crystal  space group  functional  result
ordered In1.5Al0.5NP  Cmm2  DFT-PBE  a-axis length 7.469 angstrom; b-axis lattice constant 7.691 angstrom; cell parameter along the c axis 5.334 angstrom
ordered SnS0.5TeSe0.5  P2/m  PBEsol+D3(BJ)  electronic DOS in a window of about ±0.4 eV centered on the Fermi energy 0.347 states/eV per atom